Within BLYP, a two-dimensional crystal of In4Br3Cl (remark: doubtful: the cell and its end members may not have kept one structure) is found to have a ΔE_mix vs. isostructural 2D InCl and 2D InBr of 3.502 meV per atom. Within PET-OMat-S (machine-learned potential), a two-dimensional crystal of In4BrCl3 (remark: doubtful: the cell and its end members may not have kept one structure) is found to have a ΔE_mix vs. isostructural 2D InCl and 2D InBr of 4.607 meV per atom.